With PBE0-D3(BJ)//ωB97X-D3(BJ), we obtain for gaseous TiMeCl3 (name: trichloro(methyl)titanium) (remark: not checked against measurements) a vertical ionization energy of 10.69 eV, an adiabatic ionization energy (AIE) of 9.79 eV, a vertical electron affinity EA_v of 1.73 eV, an adiabatic electron affinity (EA_a) of 2.25 eV and a vertical photodetachment energy of the anion of 2.68 eV.

With CCSD(T)//ωB97X-D3(BJ), we obtain for gaseous Si(O)HMe (name: hydrido(methyl)oxosilicon) (remark: not checked against measurements) a vertical ionization energy of 10.43 eV, an adiabatic electron affinity (EA_a) of 0.52 eV and a vertical photodetachment energy of the anion of 1.33 eV.

Calculations on gaseous WF3 (name: tungsten trifluoride) with B2GP-PLYP-D3(BJ)//ωB97X-D3(BJ) (remark: not checked against measurements; a ground state's spin is unsure) yield a vertical ionization energy of 9.00 eV, a vertical electron affinity EA_v of 1.23 eV and an adiabatic electron affinity (EA_a) of 1.25 eV.

With ωB97M-V//ωB97X-D3(BJ), we obtain for gaseous TiF2 (name: titanium difluoride) a vertical ionization energy of 8.05 eV.

With r²SCAN-D4//ωB97X-D3(BJ), we obtain for gaseous ScCl2I (name: dichloroiodoscandium) (remark: not checked against measurements) a vertical ionization energy of 9.80 eV, an adiabatic ionization energy (AIE) of 9.54 eV and an adiabatic electron affinity (EA_a) of 1.98 eV.

Calculations on gaseous GeCl(NMe2) (name: chloro(dimethylamido)germanium) with PBE0-D3(BJ)//ωB97X-D3(BJ) (remark: not checked against measurements) yield a vertical ionization energy of 8.84 eV, an adiabatic ionization energy (AIE) of 8.24 eV, a vertical electron affinity EA_v of 0.19 eV, an adiabatic electron affinity (EA_a) of 0.58 eV and a vertical photodetachment energy of the anion of 1.40 eV.

With B2GP-PLYP-D3(BJ)//ωB97X-D3(BJ), we obtain for gaseous BMeF (name: fluoro(methyl)boron) (remark: not checked against measurements) a vertical ionization energy of 8.40 eV, a vertical electron affinity EA_v of 0.03 eV, an adiabatic electron affinity (EA_a) of 0.24 eV and a vertical photodetachment energy of the anion of 0.52 eV.

With CCSD(T)//ωB97X-D3(BJ), we obtain for gaseous IrI(CO) (name: carbonyliodoiridium) (remark: not checked against measurements; a ground state's spin is unsure) a vertical ionization energy of 8.84 eV, an adiabatic ionization energy (AIE) of 8.54 eV and an adiabatic electron affinity (EA_a) of 3.45 eV.

Calculations on gaseous GeMe3(NCO) (name: (isocyanato)trimethylgermane) with B2GP-PLYP-D3(BJ)//ωB97X-D3(BJ) (remark: not checked against measurements) yield a vertical ionization energy of 10.19 eV and an adiabatic ionization energy (AIE) of 9.46 eV.